Computed values

unsupported 8-cation-layer (011) slab cleaved from ferroelectric o-Hf₀.₅Zr₀.₅O₂ (Pca21), c as the polar axis, Hf layers alternating with Zr layers, each surface carrying 2 adsorbed H₂O per 37 Å² / r²SCAN+rVV10 (remark: not checked against measurements; includes the effect of the field from its faces' net charge; it may have no barrier to the lower form; only metastable) / excess normal force per unit width per face along the 5.25 Å cell edge (positive in tension) -1.20 N/m / surface excess stress per side of the slab, at right angles to the 5.25 Å cell axis (negative if compressive) 0.37 N/m / magnitude of the excess stress σ_xy per face (x along the 5.25 Å cell edge) 0.12 N/m